gaseous ZrCl3(dmp)⁺, doublet, cation of: trichloro(3-dimethylaminopropyl)zirconium / ωB97X-D3(BJ) / shortest Zr-Cl distance (center to ligand): 2.296 Å / longest Zr-Cl distance (center to ligand): 2.304 Å / Zr-C distance (center to ligand): 2.773 Å / Zr-N distance: 2.270 Å / smallest C-Zr-Cl angle: 77 degrees / largest C-Zr-Cl angle: 163 degrees
gaseous ZrCl3(Me-amd)⁺, doublet, cation of: trichloro(N,N'-dimethylacetamidinato)zirconium / ωB97X-D3(BJ) / shortest Zr-Cl distance (center to ligand): 2.299 Å / longest Zr-Cl distance (center to ligand): 2.314 Å / shortest Zr-N distance (center to ligand): 2.305 Å / longest Zr-N distance (center to ligand): 2.326 Å / smallest Cl-Zr-Cl angle: 109 degrees / largest Cl-Zr-Cl angle: 114 degrees
gaseous ZrCl3(NC4H8)⁻, doublet, anion of: trichloro(pyrrolidino)zirconium / ωB97X-D3(BJ) / shortest Zr-Cl distance (center to ligand): 2.448 Å / longest Zr-Cl distance (center to ligand): 2.463 Å / Zr-N distance: 2.038 Å / smallest Cl-Zr-Cl angle: 102 degrees / largest Cl-Zr-Cl angle: 130 degrees / smallest Cl-Zr-N angle: 98 degrees
gaseous ZrCl2(NMe2)2, name: dichlorobis(dimethylamido)zirconium / ωB97X-D3(BJ) / shortest Zr-Cl distance (center to ligand): 2.374 Å / longest Zr-Cl distance (center to ligand): 2.387 Å / Zr-N distance (center to ligand): 1.991 Å / Cl-Zr-Cl angle: 113 degrees / smallest Cl-Zr-N angle: 107 degrees / largest Cl-Zr-N angle: 111 degrees
gaseous ZrCl4(NHMe2) / PBE0-D3(BJ) / shortest Zr-Cl distance (centre to ligand): 2.348 Å / longest Zr-Cl distance (centre to ligand): 2.360 Å / Zr-N distance (centre to ligand): 2.447 Å / intrinsic atomic orbital charge on the central Zr: 1.28 e / Bader charge on the central Zr: 2.42 e
gaseous ZrCl3(OAc) / PBE0-D3(BJ) / shortest Zr-Cl distance (centre to ligand): 2.326 Å / longest Zr-Cl distance (centre to ligand): 2.340 Å / shortest Zr-O distance (centre to ligand): 2.152 Å / longest Zr-O distance (centre to ligand): 2.202 Å / intrinsic atomic orbital charge on the central Zr: 1.42 e / Bader charge on the central Zr: 2.48 e
gaseous ZrCl4(OMe2), name: tetrachloro(dimethyl ether)zirconium / ωB97X-D3(BJ) / shortest Zr-Cl distance (center to ligand): 2.330 Å / longest Zr-Cl distance (center to ligand): 2.358 Å / Zr-O distance: 2.364 Å / smallest Cl-Zr-Cl angle: 96 degrees / largest Cl-Zr-Cl angle: 120 degrees / smallest Cl-Zr-O angle: 80 degrees
gaseous ZrCl3(NHMe)⁻, doublet, anion of: trichloro(methylamido)zirconium / ωB97X-D3(BJ) / shortest Zr-Cl distance (center to ligand): 2.449 Å / longest Zr-Cl distance (center to ligand): 2.459 Å / Zr-N distance: 2.049 Å / smallest Cl-Zr-Cl angle: 103 degrees / largest Cl-Zr-Cl angle: 128 degrees / smallest Cl-Zr-N angle: 100 degrees
gaseous ZrCl3(dmae), dmae: 2-dimethylaminoethoxo / PBE0-D3(BJ) / shortest Zr-Cl distance (centre to ligand): 2.363 Å / longest Zr-Cl distance (centre to ligand): 2.381 Å / Zr-O distance (centre to ligand): 1.927 Å / Zr-N distance (centre to ligand): 2.512 Å / intrinsic atomic orbital charge on the central Zr: 1.38 e / Bader charge on the central Zr: 2.47 e
gaseous ZrCl3(StBu) / PBE0-D3(BJ) / shortest Zr-Cl distance (centre to ligand): 2.320 Å / longest Zr-Cl distance (centre to ligand): 2.336 Å / Zr-S distance (centre to ligand): 2.387 Å / intrinsic atomic orbital charge on the central Zr: 1.19 e / Bader charge on the central Zr: 2.29 e
gaseous ZrCl3(NiPr2) / PBE0-D3(BJ) / shortest Zr-Cl distance (centre to ligand): 2.345 Å / longest Zr-Cl distance (centre to ligand): 2.361 Å / Zr-N distance (centre to ligand): 1.967 Å / intrinsic atomic orbital charge on the central Zr: 1.27 e / Bader charge on the central Zr: 2.35 e